ZrCo2Si2 in I4/mmm, (100) facet, 3.7 Å slab / GGA-PBE / work function Φ: 4.35 eV
TiHfSi4 in Amm2, (010) facet, 5.4 Å slab / GGA-PBEsol (remark: doubtful: it includes the strain energy of another functional's geometry) / surface energy γ: 2.34 J/m2